DFT results

Lu2Si2O7 [P43212] by r2SCAN shifted to the HSE06 gap -> static refractive index n(0) 1.78, electronic contribution to the dielectric constant 3.18, n(589 nm) 1.80, birefringence in the long-wavelength limit 0.014, birefringence Δn at 589 nm 0.014, Abbe number 68; vs measured: Lu2Si2O7 (C2/m): refractive index 1.74 (Ce-doped)
CsPuF₅ [C2/c] by r2SCAN shifted to the HSE06 gap -> static refractive index n(0) 1.40, electronic contribution to the dielectric constant 1.96, n(589 nm) 1.41, birefringence in the long-wavelength limit 0.043, birefringence Δn at 589 nm 0.042, Abbe number 60
Cs₅KH₆ [C2/m] by r2SCAN+rVV10 shifted to the HSE06 gap -> static refractive index n(0) 1.69, electronic contribution to the dielectric constant 2.87, n(589 nm) 1.75, birefringence in the long-wavelength limit 0.001, birefringence Δn at 589 nm 0.001, Abbe number 15
CoZr₆Br₁₅ [Im3̄m] by r2SCAN+rVV10 shifted to the HSE06 gap -> static refractive index n(0) 2.48, electronic contribution to the dielectric constant 6.17, n(589 nm) 2.79, direct absorption onset at α = 1 μm⁻¹ 1.69 eV, calculated onset energy in excess of the band gap Eg 0.00 eV, direct absorption onset at α = 10 μm⁻¹ 1.98 eV
AgRuO₄F [C2/m] by r2SCAN shifted to the HSE06 gap -> static refractive index n(0) 3.48, electronic contribution to the dielectric constant 12.1, n(589 nm) 2.90, birefringence in the long-wavelength limit 1.512, birefringence Δn at 589 nm 1.245, direct absorption onset at α = 1 μm⁻¹ 0.59 eV
half-Heusler TiCoSb [F4̄3m] by r2SCAN shifted to the HSE06 gap -> static refractive index n(0) 4.07, electronic contribution to the dielectric constant 16.6, n(589 nm) 5.42, direct absorption onset at α = 1 μm⁻¹ 2.40 eV, calculated onset energy in excess of the band gap Eg 0.99 eV, direct absorption onset at α = 10 μm⁻¹ 2.40 eV
TlFe₂S₃ [P2₁/m] by r2SCAN shifted to the HSE06 gap -> static refractive index n(0) 2.68, electronic contribution to the dielectric constant 7.17, n(589 nm) 3.08, birefringence in the long-wavelength limit 0.396, birefringence Δn at 589 nm 0.570, direct absorption onset at α = 1 μm⁻¹ 2.41 eV
V₄Mo₂O₁₃ [P1] by r2SCAN+U shifted to the HSE06 gap -> static refractive index n(0) 2.57, electronic contribution to the dielectric constant 6.58, n(589 nm) 2.63, birefringence in the long-wavelength limit 0.409, birefringence Δn at 589 nm 0.425, direct absorption onset at α = 1 μm⁻¹ 1.37 eV
MgTe [P6₃/m] by r2SCAN+rVV10 shifted to the HSE06 gap -> static refractive index n(0) 2.10, electronic contribution to the dielectric constant 4.40, n(589 nm) 2.21, birefringence in the long-wavelength limit 0.025, birefringence Δn at 589 nm 0.030, Abbe number 13
Ba₂O(SO₄) [C2/m] by r2SCAN shifted to the HSE06 gap -> static refractive index n(0) 1.71, electronic contribution to the dielectric constant 2.93, n(589 nm) 1.73, birefringence in the long-wavelength limit 0.039, birefringence Δn at 589 nm 0.043, Abbe number 51
BaOs₂O₈ [C2/m] by r2SCAN+rVV10 shifted to the HSE06 gap -> static refractive index n(0) 2.17, electronic contribution to the dielectric constant 4.73, n(589 nm) 2.22, birefringence in the long-wavelength limit 0.183, birefringence Δn at 589 nm 0.164, direct absorption onset at α = 1 μm⁻¹ 1.72 eV
Li₂CuP₄O₁₂ [P1̄] by r2SCAN shifted to the HSE06 gap -> static refractive index n(0) 1.58, electronic contribution to the dielectric constant 2.49, n(589 nm) 1.59, birefringence in the long-wavelength limit 0.084, birefringence Δn at 589 nm 0.095, Abbe number 59
C₁₀H₁₀N₄O₃ [C2] by r2SCAN+rVV10 shifted to the HSE06 gap -> static refractive index n(0) 1.84, electronic contribution to the dielectric constant 3.37, n(589 nm) 1.91, birefringence in the long-wavelength limit 0.313, birefringence Δn at 589 nm 0.367, Abbe number 13
Y₁₂Si₅S₂₈ [P1] by r2SCAN shifted to the HSE06 gap -> static refractive index n(0) 2.52, electronic contribution to the dielectric constant 6.34, n(589 nm) 2.66, birefringence in the long-wavelength limit 0.012, birefringence Δn at 589 nm 0.013, direct absorption onset at α = 1 μm⁻¹ 2.94 eV
PbO₂ [P2₁/m] by r2SCAN+rVV10 shifted to the HSE06 gap -> static refractive index n(0) 2.16, electronic contribution to the dielectric constant 4.68, n(589 nm) 2.33, birefringence in the long-wavelength limit 0.097, birefringence Δn at 589 nm 0.123, direct absorption onset at α = 1 μm⁻¹ 2.36 eV; vs measured: PbO2 (P42/mnm): refractive index 2.229; PbO2 (plattnerite, P42/mnm): size of the birefringence 0.005 (at 589 nm); PbO2 (rutile type, P42/mnm): electronic permittivity 6.76 (from n squared)
AgSbTeO6 [P-31c] by r2SCAN shifted to the HSE06 gap -> static refractive index n(0) 1.95, electronic contribution to the dielectric constant 3.81, n(589 nm) 2.03, birefringence in the long-wavelength limit 0.052, birefringence Δn at 589 nm 0.059, direct absorption onset at α = 1 μm⁻¹ 2.53 eV
La₂GeWO₈ [I4̄] by r2SCAN shifted to the HSE06 gap -> static refractive index n(0) 2.00, electronic contribution to the dielectric constant 4.02, n(589 nm) 2.04, birefringence in the long-wavelength limit 0.042, birefringence Δn at 589 nm 0.046, Abbe number 37
Tl₃NbBr₂F₆ [P3̄m1] by r2SCAN shifted to the HSE06 gap -> static refractive index n(0) 1.96, electronic contribution to the dielectric constant 3.85, n(589 nm) 2.04, birefringence in the long-wavelength limit 0.135, birefringence Δn at 589 nm 0.158, Abbe number 15
WO₃ [P6₃cm] by r2SCAN shifted to the HSE06 gap -> static refractive index n(0) 2.16, electronic contribution to the dielectric constant 4.65, n(589 nm) 2.24, birefringence in the long-wavelength limit 0.034, birefringence Δn at 589 nm 0.042, Abbe number 18; vs measured: WO3 (P21/c): refractive index 2.5 (single crystal, 298 K, mean of principal indices, modified Chaulnes method), electronic permittivity 5 (300 K), size of the birefringence 0.42 (single crystal, 298 K, maximum birefringence, modified Chaulnes method)
CsFe(CN)3 [Fm-3m] by r2SCAN shifted to the HSE06 gap -> static refractive index n(0) 1.86, electronic contribution to the dielectric constant 3.45, n(589 nm) 1.89, Abbe number 40, direct absorption onset at α = 1 μm⁻¹ 5.51 eV, calculated onset energy in excess of the band gap Eg 0.42 eV
Cs₂KScBr₆ [Fm3̄m] by r2SCAN+rVV10 shifted to the HSE06 gap -> static refractive index n(0) 1.74, electronic contribution to the dielectric constant 3.03, n(589 nm) 1.78, Abbe number 28, direct absorption onset at α = 1 μm⁻¹ 4.90 eV, calculated onset energy in excess of the band gap Eg 0.20 eV
C₁₈H₁₂CrN₃O₂ [P1̄] by r2SCAN+rVV10 shifted to the HSE06 gap -> static refractive index n(0) 2.00, electronic contribution to the dielectric constant 3.99, n(589 nm) 2.14, birefringence in the long-wavelength limit 0.382, birefringence Δn at 589 nm 0.451, direct absorption onset at α = 1 μm⁻¹ 2.60 eV
Na3BaSr2Sb3 [Amm2] by r2SCAN+rVV10 shifted to the HSE06 gap -> static refractive index n(0) 2.86, electronic contribution to the dielectric constant 8.16, n(589 nm) 3.67, birefringence in the long-wavelength limit 0.003, birefringence Δn at 589 nm 0.204, direct absorption onset at α = 1 μm⁻¹ 1.68 eV
AgNb₃O₈ [Ibam] by r2SCAN shifted to the HSE06 gap -> static refractive index n(0) 2.40, electronic contribution to the dielectric constant 5.78, n(589 nm) 2.51, birefringence in the long-wavelength limit 0.106, birefringence Δn at 589 nm 0.132, Abbe number 17
NaLi₂BP₂O₈ [P1̄] by r2SCAN shifted to the HSE06 gap -> static refractive index n(0) 1.56, electronic contribution to the dielectric constant 2.42, n(589 nm) 1.57, birefringence in the long-wavelength limit 0.015, birefringence Δn at 589 nm 0.015, Abbe number 92
C24H20I2N4O10 [P-1] by r2SCAN+rVV10 shifted to the HSE06 gap -> static refractive index n(0) 1.88, electronic contribution to the dielectric constant 3.53, n(589 nm) 2.04, birefringence in the long-wavelength limit 0.483, birefringence Δn at 589 nm 0.504, direct absorption onset at α = 1 μm⁻¹ 2.22 eV
CeTiO3Cl [C2/m] by r2SCAN+U shifted to the HSE06 gap -> static refractive index n(0) 1.99, electronic contribution to the dielectric constant 3.95, n(589 nm) 2.04, birefringence in the long-wavelength limit 0.052, birefringence Δn at 589 nm 0.067, direct absorption onset at α = 1 μm⁻¹ 2.67 eV
AcCo₄O₈ [C2/m] by r2SCAN+U shifted to the HSE06 gap -> static refractive index n(0) 2.29, electronic contribution to the dielectric constant 5.24, n(589 nm) 2.46, birefringence in the long-wavelength limit 0.296, birefringence Δn at 589 nm 0.434, direct absorption onset at α = 1 μm⁻¹ 2.60 eV
Ra₂BiI [R3̄m] by r2SCAN+rVV10 shifted to the HSE06 gap -> static refractive index n(0) 2.59, electronic contribution to the dielectric constant 6.73, n(589 nm) 2.96, birefringence in the long-wavelength limit 0.064, birefringence Δn at 589 nm 0.039, direct absorption onset at α = 1 μm⁻¹ 1.46 eV
Rb₃NaU₃Se₈ [C2/m] by r2SCAN+rVV10 shifted to the HSE06 gap -> static refractive index n(0) 2.29, electronic contribution to the dielectric constant 5.25, n(589 nm) 2.67, birefringence in the long-wavelength limit 0.399, birefringence Δn at 589 nm 0.840, direct absorption onset at α = 1 μm⁻¹ 2.39 eV
HfP₂S₇ [Fddd] by r2SCAN+rVV10 shifted to the HSE06 gap -> static refractive index n(0) 2.39, electronic contribution to the dielectric constant 5.74, n(589 nm) 2.53, birefringence in the long-wavelength limit 0.200, birefringence Δn at 589 nm 0.251, Abbe number 12
ZnSeO₄·H₂O [C2/c] by r2SCAN shifted to the HSE06 gap -> static refractive index n(0) 1.71, electronic contribution to the dielectric constant 2.93, n(589 nm) 1.73, birefringence in the long-wavelength limit 0.066, birefringence Δn at 589 nm 0.068, Abbe number 52